Within PBE, P_{Ge} in Si2CGe (R3m, rhombohedral) (with 25% phosphorus) is found to have a cell parameter a of 3.565 Å, a c-axis lattice parameter of 17.52 Å, an average bond length at the dopant site (4 nearest neighbors) of 2.128 Å and a lattice volume change on a per-atom basis of -0.937 %.

GaAlAsSb (Cm, monoclinic) was studied in PBEsol, where its cell volume per atom equals 25.7 Å3/atom.

Within PBE, HfWO5 (Pm, monoclinic) is found to have a cell parameter a of 3.914 Å, a b-axis length of 3.825 Å and a c-axis lattice parameter of 6.659 Å.

Within EAM (force field), the (10-10) facet of W2Mo (P-3m1, trigonal) (7.7 Å thick film) is found to have a surface energy γ of 2.99 J/m².

The (100) facet of Ag2InGaSe4 (I-4, tetragonal) (15.0 Å thick film) was studied in PBE+D3, where its E_vac − E_CBM equals 5.14 eV.

Within WC, the (11-20) surface of Sn2GeSeTe2 (P3m1) (6.4 Å film) is found to have a VBM depth below vacuum of 4.54 eV.

Within r2SCAN+D3(BJ)-ATM, Ga_{Sb} in geversite (PtSb2) (1/32 substitution) is found to have a near-Fermi-level density of states (DOS, window half-width ≈ 0.4 eV) of 0.198 states/eV per atom.

Within PBEsol, a neutral Zr vacancy (site 2 of 2) in Zr3Ag (Pm-3m) (32-atom cell, Zr-rich) is found to have a formation energy of 1.87 eV.

Within PBE, the (111) facet of antifluorite Mg2Ge (Fm-3m, cubic) (11.1 Å thick film) is found to have a mean NN distance of 2.740 Å, a vertical distance between the film's topmost and bottommost nuclei of 8.889 Å and a minimum atomic pair distance r_min of 2.702 Å.

Within PBEsol, neutral Vac_{Se} in Cd2SSe (P3m1, trigonal) (36-atom simulation cell, with respect to the elemental phases) is found to have a formation energy of 2.37 eV.

Within LDA, AgAl6 (R-3, rhombohedral) is found to have a near-Fermi-level density of states (DOS, window half-width ≈ 0.2 eV) of 0.358 states/eV per atom.

Within PBEsol, As_{S} (next to 2 Mo and 1 Re) in MoReS2Te2 (Imm2, orthorhombic) (with 12.5% arsenic) (remark: doubtful: the average over energy may be far from the value at the Fermi level itself, and can even change the other way) is found to have a near-Fermi-level density of states (DOS, window half-width ≈ 0.4 eV) of 0.452 states/eV per atom.

Cl_{Se} (next to 6 Pb) in SnPb3Se4 (Pm-3m, cubic) (with 25% chlorine) was studied in PBEsol, where its theoretical gap between the highest occupied and lowest unoccupied levels equals 0.000 eV.

Within PBE+D3(BJ), Sc2SeTe2 (R-3m, rhombohedral) is found to have a cell parameter a of 3.931 Å, a c-axis lattice parameter of 29.05 Å, a density ρ of 5.436 g/cm^3, a mean NN distance of 2.816 Å and an avg. interlayer spacing of 9.683 Å.

Within PBE, the (010) facet of HfZr2MoC4 (Cm, monoclinic) (8.1 Å thick film) is found to have an E_vac − EF of 3.37 eV.

Ga3NPAs (Cm, monoclinic) was studied in MACE-MPA-0 (machine-learned potential), where its cell volume per atom equals 18.3 Å3/atom.

Within PET-MAD-S 1.6 (machine-learned potential), ZrNb2C3 (Immm) is found to have a mixing enthalpy with respect to Fm-3m ZrC and Fm-3m NbC of -7.876 meV atom⁻¹.

RuCuAl4 (R-3m) was studied in PBE, where its near-Fermi-level density of states (DOS, window half-width ≈ 0.4 eV) equals 0.391 states/eV per atom.

ZnO (F-43m) was studied in BLYP, where its Poisson's ratio (Voigt–Reuss–Hill average) equals 0.335, its polycrystalline P-wave velocity equals 6.255 km s⁻¹, its transverse wave speed cT in a polycrystalline solid equals 3.113 km s⁻¹ and its Debye temperature from elastic constants equals 445.0 K. Experimentally, ZnO (P63mc) has a Poisson's ratio of 0.36 (polycrystal, 298 K), a longitudinal speed of sound of 6350 m/s and a transverse speed of sound of 2.84 km/s (293 K). Experimentally, ZnO (wurtzite, P63mc) has a Debye temperature of 400 K (300 K).

Within SCAN, HfTaNbC3 (P3m1) is found to have a near-Fermi-level density of states (DOS, window half-width ≈ 0.4 eV) of 0.276 states/eV per atom.

MgCdSn2O6 (Cm) was studied in LDA, where its heat of formation equals -1.98 eV atom⁻¹.

Within PBEsol, Zn6Se3TeS2 (P2, monoclinic) is found to have a heat of formation of -0.50 eV atom⁻¹.

Within HSE06@PBE, the (11-20) facet of MgCdSTe (P3m1, trigonal) (4.3 Å thick film) is found to have a theoretical direct gap Eg,dir of 3.595 eV.

Mg_{Si} (site 2 of 4) in GeSi4 (C2/m, monoclinic) (1/24 substitution) was studied in vdW-DF, where its theoretical maximum gap around the Fermi energy equals 0.240 eV and its theoretical gap between the highest occupied and lowest unoccupied levels equals 0.000 eV. Experimentally, Si0.8Ge0.2 (alloy, amorphous) has an optical gap of 1.62 eV (film, hydrogenated (a-Si1-xGex:H), glow discharge).